DFT results

Compound; Case; Functional; Remark; Result
a-InGaZnO4; "Zn atom (with a share of the trapped electrons; neighbours O at 1.94, 2.03 and 2.13 Å; nearest metal Zn at 2.48 Å; 6.02 Å from the defect) at interstitial H (charge -1; as a hydroxyl; nearest metals Zn at 2.3 Å, In at 2.4 Å, Zn at 2.4 Å, Zn at 2.5 Å and Zn at 2.8 Å)"; r²SCAN; "such values missed their lab check; a learned potential made the glass; it may ionize in a larger cell; metals trap two of the electrons, and in HSE06 such forms are almost never as stable as charge +1; includes a lasting rearrangement of the glass"; "electric quadrupole interaction constant C_Q(⁶⁷Zn) -20.8 MHz; asymmetry parameter η of the electric field gradient tensor 0.72"
a-InGaZnO (In:Ga:Zn = 1:1:2); "O atom (bonded to 2 In and 2 Zn; 2.96 Å from the defect) at an O vacancy holding two H (charge +2; as one H on metal and a hydroxyl; the missing O was bonded to 1 In, 1 Ga and 2 Zn; nearest metals In at 2.0 Å, Zn at 2.2 Å, Zn at 2.4 Å, Ga at 2.6 Å and Zn at 3.5 Å)"; r²SCAN; "such values missed their lab check; a learned potential made the glass; includes a lasting rearrangement of the glass"; "C_Q(¹⁷O) -2.95 MHz; asymmetry parameter η of the electric field gradient tensor 0.58"
Cl atom transfer from adsorbed SiCl2F to the Si-terminated TaSi2(10-12) surface, leaving SiClF*; -; rev-vdW-DF2; not checked against measurements; reaction energy with each species adsorbed separately -0.19 eV
dehydrated amorphous SiO2 with 1.4 free OH groups per nm² and strained, exposed Si atoms; reaction MoOCl4 → MoOCl4* (with its Mo=O added across a bond of the surface's Si, which opens), in-plane cell area 1.45 nm², pressure of the gas 10 Pa; transition-state theory on HSE06-D3(BJ)//r2SCAN+rVV10; "r2SCAN+rVV10 missed its lab check on sticking probabilities; one patch of a glass that a learned potential made; the slab has a lower form; with estimated vibrations"; log k (base 10, k in s⁻¹) for the surface reaction from the adsorbed state at 250 °C 7.3
initially bare Si0.5Ge0.5(100), with buckled dimers (p(2×2)), after adsorbing 1.6 HF per nm²; lateral cell area of 1.23 nm²; r2SCAN+rVV10; "from a provisional projection; one random arrangement of the alloy"; "average ICOHP per intact back bond to Ge or Si prior to modification, for surface Si subsequently coordinated by 1 added F -5.57 eV; avg. ICOHP of intact Si–Ge/Si–Si back bonds, after modification, surface Si with 1 added F -5.14 eV"
ZrO2 in the centrosymmetric orthorhombic Pbcn structure with scandium substituting for 12.5% of the cations and fluorine for 6.25% of the anions; 0 GPa, Zr28Sc4O60F4 quasirandom supercell, single configuration; r²SCAN; not checked against measurements; ΔE vs. Pca2_1 73.3 meV per formula unit
pseudomorphic Zn on Al(111); -; r2SCAN+rVV10; this method missed its lab check on wetting; "incremental formation energy per atom of layer 1 vs. unstrained bulk metal (negative values indicate wetting) 0.00 eV; per-atom energy of added monolayer 2 with the unstrained bulk metal as zero 0.05 eV; per-atom energy of added monolayer 3 with the unstrained bulk metal as zero 0.02 eV; γ(1 ML/substrate) − γ(bare substrate), with μ_metal = E_bulk 0.01 J/m^2; binding energy per atom of the first monolayer relative to free atoms (positive = bound) 1.68 eV; energy of the substrate-capped first monolayer relative to the uncapped overlayer, per film atom 0.07 eV"
monoclinic HfO2; interstitial nitrogen adjacent to interstitial hydrogen, -1 charge state, S = 1/2, symmetry close to C1; r2SCAN on HSE06 geometries; this charge is never the stable one; "net spin magnetization summed over all H sites 0.02 electrons; net spin magnetization summed over all Hf sites 0.03 electrons; net spin magnetization summed over all N sites 0.55 electrons; net spin magnetization summed over all O sites 0.41 electrons"
gas-phase dissociative electron attachment e⁻ + disilazane → SiH3NHSiH2⁻ + H; -; CCSD(T)//ωB97X-D3(BJ); not checked against measurements; minimum energy thermochemically required for the reaction at 0 K 2.49 eV
wurtzite AlN with Cr on 41.7% of the cation sites; stress-free, one quasi-random Al28Cr20N48 cell; r2SCAN+rVV10; an electronic state is unsure; crystallographic density 3.983 g cm⁻³
the aqueous cleavage of the Si-N bond of Si(NH2)2F-NHSiH3 (a cluster model of silicon nitride) by water (helped by acetic acid); 3 further explicit waters, etchant at 1 mol/L, associative path; LC-ωPBE-D3(BJ)/SMD//B3LYP-D4; "this method missed its lab check; the change with temperature is unreliable; probably overstates the barrier, as another protonated group would leave first; ωB97M-V's Si-N barriers are far below those from measured etch rates"; log10 of the reaction rate per bond in 1/s from the Eyring equation at 80 °C with 1 M etchant 7.3
a-HfO2/a-SiO2 stack; "Hf atom (bonded to 6 O at 1.94 to 2.27 Å; 3.5 Å from the defect's centre; 1.2 Å into the amorphous HfO2 from the interface) at interstitial H (charge +1; 4.6 Å into the amorphous HfO2 from the interface) in a stack"; HSE06 ΔSCF; "atoms' shifts narrowly missed their lab check; one small model of the interface; the frozen core made Hf's shifts 21% too large in test molecules"; Hf 4f binding energy shift relative to the average inside the defect-free amorphous HfO2 0.57 eV
splitting of the germanium–hydrogen bond of Ge(SiH3)2(OH)–H (a cluster mimicking SiGe) by the OH⁻ anion in water; microsolvated by 3 extra waters, 1 mol/L etchant, associative route; r2SCAN-D4/SMD//B3LYP-D4; "this method missed its lab check; no saddle was found, so a constrained structure stands in for it"; free energy of the second transition state (Ge–H bond breaking) relative to the isolated reactants at 25 °C 93.9 kJ/mol
the reaction cyclo[C(CHCH2)CHCHCHCHCH]* + O* → cyclo[C(CHCH)CHCHCHCHCH]* + OH* on Ru(10-15); -; r2SCAN+rVV10//rev-vdW-DF2; the same calculation in rev-vdW-DF2 missed its lab check; energy barrier measured from the isolated adsorbed reactants 1.63 eV
the gas-phase dissociative ionization e⁻ + RuEt(CO) → Ru(CO)⁺ + C2H5 + 2 e⁻; -; PBE0-D3(BJ)//ωB97X-D3(BJ); not checked against measurements; minimum energy thermochemically required for the reaction at 0 K 9.97 eV
pristine Pt(111); reaction HfCp2Cl2 → Hf(C5H5)Cl2* + C5H5* (HfCp2Cl2 = dichlorobis(cyclopentadienyl)hafnium), lateral cell area: 1.07 nm²; rev-vdW-DF2//r2SCAN+rVV10; "r2SCAN+rVV10 missed its lab check on barriers; a lower, reacted state exists; its electronic state is in doubt; the saddle covers only part of the step; the saddle may be that of another motion"; transition-state energy relative to the adsorbed state 0.32 eV